Simulation summary

1. ScSiTe3 (space group R-3): r2SCAN+D4 (remark: or more) electron effective mass in the heaviest direction 50 m₀